DFT results

[r2SCAN] TaPtCu4 (space group F-43m, cubic), Ni_Cu center, 6.25% Ni: lattice constant a = 6.733 Å, mean distance from the doped site to its 6 nearest neighbours = 2.383 Å, change in volume per atom = -0.287 %